Simulation summary

Ba2AlBiO6 (Fm-3m)
functional: HSE06 hybrid DFT
calculated band gap Eg: 1.4 eV

VWRhPt (Pmmm)
functional: HSE12s
calculated band gap Eg: 0.0 eV

CoTeI (Pmmn), at a pressure of 1 GPa
functional: vdW-DF2
calculated band gap Eg: 0.0 eV

ScRhGa (P-6m2)
functional: HSE06 hybrid DFT
calculated band gap Eg: 0.0 eV

Zr3Pd4BiAs3 (I222)
functional: evGW@r2SCAN
calculated band gap Eg: 1.0 eV

HfZr2SiO8 (P-42m), same cell size and shape as HfZr2TiO8
functional: r2SCAN meta-GGA
calculated band gap Eg: 4.2 eV

Fr2Ga2P2O (C2/m), same cell size and shape as Fr2Ga2As2O
functional: r2SCANh
calculated band gap Eg: 1.7 eV

LuCoIrGe2 (I-4m2), under biaxial strain of +1.5% in the (001) plane
functional: HSE06 hybrid DFT
calculated band gap Eg: 0.0 eV